Computed values

Formula	Space group	Case	Functional	Remark	Result
reaction MoCp2Cl2* → MoCp2Cl* + Cl* on Mo(110) precovered with 14.3 Zn per nm²	-	periodic surface cell of 1.75 square nanometres	harmonic transition-state theory on rev-vdW-DF2	this method missed its lab check on clean surfaces' barriers; may be too fast, as any rise to the separated fragments isn't counted	log10(k_1/s⁻¹), forward step, T = 200 °C 11.8; log10(k_1/s⁻¹), forward step, T = 300 °C 12.0; log10(k_1/s⁻¹), forward step, T = 400 °C 12.2; log10 of the reactive uptake coefficient per gas-surface collision at T = 300 °C 0.0
otherwise clean GaP(110)	-	reaction PHC(CH3)3* → PH* + H* + CH2C(CH3)2(g) (β-hydride elimination; the group's β H atom goes to a surface P atom that is bonded to its site) at two bonded surface atoms (Ga-PHC(CH3)3 and P-H), 1.25 nm² cell	RPBE//r²SCAN+rVV10	not checked against measurements	barrier height 2.88 eV; ΔE‡_rev (adsorbed products) 1.60 eV
amorphous In-Ga oxide (In:Ga = 1:5)	-	O atom (neighbours Ga at 1.78 Å (which has 4 O), Ga at 1.79 Å (4 O); 3.26 Å from the defect) at an O vacancy (charge 0; the missing O was bonded to 1 In and 2 Ga; nearest metals Ga at 1.4 Å, In at 2.0 Å, Ga at 2.7 Å, Ga at 2.9 Å and Ga at 3.3 Å)	LAK with a full core hole on r²SCAN geometries	such values missed their lab check; a learned potential made the glass	E_onset(with defect) − E_onset(without defect) for the same atom's O K-edge absorption -1.20 eV; O K-edge absorption centroid shift relative to the same atom without the defect 0.02 eV
Ga vacancy near the interface between Al2SiO5 and GaN(0001)	-	3.5 Å into the GaN from interface 1 (Ga-face (0001) GaN against Al2SiO5), site bonded to 4 N	r2SCAN meta-GGA	one site in one model; shallow levels aren't counted; the defect moves or rebonds away from this site; includes a wider rearrangement of the stack	equilibrium trap charge state with the Fermi level at E_v of GaN 4 e; stable charge state at the CBM of GaN -3 e
amorphous phase of In-Ga-Zn-O with 3:1:1 cation stoichiometry	-	O atom (of a hydroxyl; neighbours In at 2.20 Å (which has 5 O), In at 2.22 Å (5 O), In at 2.40 Å (6 O); H at 1.003 Å; 1.0 Å from the defect) at interstitial H (charge +1; as a hydroxyl; nearest metals In at 2.6 Å, Ga at 2.7 Å, In at 2.7 Å, In at 2.8 Å and In at 2.8 Å)	r2SCAN meta-GGA	not checked against measurements; a learned potential made the glass; without the cell's charged background, about 0.2 eV higher per unit of positive charge; with the core hole its sign may differ	initial-state oxygen 1s core-electron binding energy minus its mean value in the film without defects 0.57 eV; O 1s binding energy shift in the initial-state approximation, relative to the same atom without the defect 0.81 eV
SiH2I2* → SiHI2* + H* on Cl-precovered, Si-terminated TaSi2(10-12) (9.2 Cl/nm²)	-	periodic surface cell of 1.53 square nanometres	rev-vdW-DF2	this method missed its lab check on clean surfaces' barriers; the surface itself rearranges; the layer rearranges into a lower form than its reference; it may split as it lands; the layer has a lower arrangement that the search missed; counts from the reactant's rearranged layer; the top may be too high, as its layer is in a higher form than the reactant's; may include a further rebuilding of the surface; the layer is metastable	activation barrier relative to the adsorbed reactant 1.96 eV
hydroxyl-covered wurtzite-type ZnO(0001) bearing 5.6 bridge-bonded OH groups per square nanometer	-	Cl atom (in Cl4Ta; bonded to Ta; Cl-Ta 2.33 Å; one of 2 alike) of reacted TaCl5 (split into Cl4Ta (on O and Zn) and Cl (on Zn)), at a coverage of 0.92/nm²	PBEsol ΔSCF on r²SCAN+rVV10 geometries	its lab check passed, but had no case like this; the slab has an unscreened polarization field; the slab's own field lowers the top's lines by roughly 0.2 eV against the substrate's; other products may be lower	Cl 2p3/2 BE (vs. E_vac of the adsorbate-free surface, one-point calibration to experiment) 201.94 eV
amorphous Ga-Zn-O with Ga:Zn = 2:1	-	H atom (neighbours Ga at 1.56 Å (which has 3 O); nearest O at 2.75 and 2.75 Å) at an O vacancy holding two H (charge 0; as two H on metals; the missing O was bonded to 2 Ga and 1 Zn; nearest metals Ga at 2.0 Å, Zn at 2.0 Å, Ga at 2.3 Å, Ga at 3.2 Å and Ga at 3.2 Å)	LAK on r²SCAN geometries	such values missed their lab check, which had only other elements; a learned potential made the glass	quadrupolar coupling C_Q(²H) 0.080 MHz; EFG tensor asymmetry 0.04
Si–O bond cleavage in Si(OH)F2-OSi(OH)3 (SiO2 cluster model) by HF with H3PO4 in aqueous solution	-	associative mechanism, 3 additional explicit waters, preformed etchant complex at 1 mol/L	LC-ωPBE-D3(BJ)/SMD//B3LYP-D4	this method missed its lab check	ΔG‡ at 25 °C (maximum rise in G from the reactants or any prior minimum) 41.5 kJ mol⁻¹; lg(k/s⁻¹) per bond from Eyring theory at 25 °C and c(preassociated etchant) = 1 mol/L 5.5
α-Al2O3	-	Ta_i, charge +1, spin 1, about S6 symmetry, nucleus: Al with 6 O at 1.83 to 1.98 Å, 3.69 Å from the atom with the most spin, mean of 6 alike	DD-PBE0 on HSE06 geometries	the sign means little, as η is near 1	²⁷Al quadrupolar coupling constant 3.25 MHz
the reaction N(CH3)2* → CH3NCH2* + H* on Si/Ti-terminated Ti5Si3(0001)	-	-	r²SCAN+rVV10//rev-vdW-DF2	the same calculation in rev-vdW-DF2 missed its lab check; run without spin, with rev-vdW-DF2's change with spin added; the program warned about an electronic state; the saddle has no imaginary mode on a rigid slab; the saddle is mainly another motion than the bond's breaking	activation barrier relative to the adsorbed reactant 0.81 eV
the reaction CH2C(O)CHC(CH2)O* + O* → CH2C(O)CHC(CH)O* + OH* on Pt(111)	-	-	RPBE//rev-vdW-DF2	-	activation barrier from reactants adsorbed at infinite separation 1.64 eV
hexagonal palladium silicide Pd2Si	P-62m, no. 189	V_Pd–He complex, energetically most favorable Pd site	r²SCAN+rVV10 on rescaled r²SCAN geometries	not checked against measurements	log10 of the vacancy-to-host-atom ratio at which half of the helium is trapped at 100 °C -21.3; log10 of the vacancy-to-host-atom ratio at which half of the helium is trapped at 400 °C -12.1; log10 of the vacancy-to-host-atom ratio at which half of the helium is trapped at 800 °C -7.8
vacancy on the Si sublattice near the nitrided SiO2/4H-SiC interface on the polar faces	-	1.3 Å into the 4H-SiC from interface 2, the C face, (000-1), of 4H-SiC against nitrided SiO2, at a site bonded to 2 C + 2 N	TASK	one site in one model; shallow levels aren't counted; the defect moves or rebonds away from this site; includes a wider rearrangement of the stack	favoured charge state with the Fermi energy at the 4H-SiC VBM 2 e; equilibrium defect charge with E_F aligned to the bottom of the conduction band of 4H-SiC -3 e
clean GaAs(110)	-	N atom (bonded to 2 C and Zr, and to Ga of the surface) of intact adsorbed ZrCp(NMe2)3, at a coverage of 0.74/nm²	r²SCAN+rVV10	-	N-C bond distance 1.47 Å; N-Zr bond distance 2.38 Å; adsorbate–surface N–Ga bond length 2.02 Å; Δz above the uppermost heavy atom of the adsorbate-free surface 1.7 Å
amorphous In-Ga oxide (In:Ga = 1:1)	-	Ga atom (with a share of the trapped electrons; neighbours O at 1.90, 1.92 and 1.94 Å; nearest metal In at 2.65 Å; 1.74 Å from the defect) at an O vacancy with one H 3.2 Å away (charge -1; as H on metal; the missing O was bonded to 1 In and 2 Ga; the metals nearest to the vacant site are In at 1.7 Å, Ga at 1.7 Å, Ga at 2.2 Å, Ga at 2.6 Å and Ga at 3.5 Å)	r²SCAN ΔSCF	not checked against measurements; a learned potential made the glass; metals trap two of the electrons, and in HSE06 such forms are almost never as stable as charge +1; includes a lasting rearrangement of the glass; without the cell's charged background, about 0.2 eV higher per unit of positive charge	core-electron binding energy shift ΔCEBE of Ga 2p from the Ga mean in the defect-free film -0.53 eV
pristine rhodium (111) substrate	-	surface Rh atom (bonded to 9 Rh, and to P of the adsorbate; 0.1 Å above the adsorbate-free surface's top heavy atom) beside intact adsorbed PCl3, at a coverage of 1.01/nm²	PBEsol ΔSCF on r²SCAN+rVV10 geometries	its lab check passed, but had no case like this; at best metastable, as a reacted form is lower	binding energy of the Rh 3d5/2 photoemission line (zero at the Fermi level, calibrated using one measured line) 307.39 eV; Rh 3d5/2 binding energy shift relative to the substrate peak 0.17 eV
amorphous In-Zn oxide (In:Zn = 1:2)	-	O atom (bonded to 2 In and 2 Zn; 2.87 Å from the defect) (the lower in coupling of 2 such) at an O vacancy holding one H (charge -1; as H on metal; the missing O was bonded to 2 In and 2 Zn; nearest metals Zn at 1.9 Å, In at 2.1 Å, Zn at 2.4 Å, In at 2.5 Å and Zn at 2.9 Å)	HSE06 on r²SCAN geometries	such values missed their lab check; a learned potential made the glass; it may ionize in a larger cell; metals trap two of the electrons, and in HSE06 such forms are almost never as stable as charge +1; includes a lasting rearrangement of the glass	NQCC C_Q for ¹⁷O -2.51 MHz
amorphous In-Ga-Zn oxide (In:Ga:Zn = 1:3:2)	-	Zn atom (bonded to 4 O; 3.11 Å from the defect) at an O vacancy with one H 3.9 Å away (charge -1; as H on metal; the missing O was bonded to 2 Ga and 1 Zn; the metals nearest to the vacant site are Zn at 1.2 Å, Ga at 1.8 Å, Ga at 2.2 Å, Zn at 3.1 Å and Zn at 3.6 Å)	HSE06 on r²SCAN geometries	such values missed their lab check; a learned potential made the glass; metals trap two of the electrons, and in HSE06 such forms are almost never as stable as charge +1; includes a lasting rearrangement of the glass	C_Q(⁶⁷Zn) 28.6 MHz
amorphous phase of In-Ga-Zn-O with 2:1:3 cation stoichiometry	-	O atom (bonded to 1 In, 1 Ga and 2 Zn; 2.76 Å from the defect) at an O vacancy holding one H (charge -1; as H on metal; the missing O was bonded to 2 In, 1 Ga and 1 Zn; nearest metals In at 2.0 Å, In at 2.2 Å, Zn at 2.5 Å, Ga at 3.0 Å and Zn at 3.1 Å)	HSE06 on r²SCAN geometries	such values missed their lab check; a learned potential made the glass; metals trap two of the electrons, and in HSE06 such forms are almost never as stable as charge +1; the sign means little, as η is near 1	NQCC C_Q for ¹⁷O 2.18 MHz
Ga on Zr's site in amorphous Zr41Si11N48	-	mean over sites	r2SCAN meta-GGA	not checked against measurements; a learned potential made the glass	ΔE_sub, reference: bulk Ga, bulk Zr 3.18 eV
otherwise H-passivated (110) surface of Si	-	band of the symmetric Sn-H stretch of SnH3 bonded to Si (one mode per cell) at the reacting site after the step SnH4(g) → SnH3* + H* (at two bonded surface atoms (bare Si and bare Si)), slab model with a cell area of 1.3 nm²	r²SCAN+rVV10	not checked against measurements; the product may have lower forms	I_IR per cell (E ⊥ surface) 61 km/mol
pristine Ru(0001) slab	-	band of the symmetric C-H stretch of CH3 bonded to C (2 modes per cell) at the reacting site after the step ZnEt2 → ZnEt* + Et*, slab model with a cell area of 1.0 nm²	r²SCAN+rVV10	such values missed their lab check in r2SCAN+rVV10; the product may have lower forms	ω_harm (intensity-weighted mean) 2987 1/cm; anharmonic wavenumber ν̃_anh (Morse approximation) 2854 1/cm; harmonic frequency ω of the deuterated analog (D for H) 2146 1/cm
volume diffusion of hafnium in copper	-	-	RPBE	the same calculation in r2SCAN missed its lab check	energy of substitutional Hf above the most favourable Hf configuration there 0.00 eV; relative energy of the substitutional Hf–vacancy pair on Cu sites, referenced to the most stable Hf state there 0.87 eV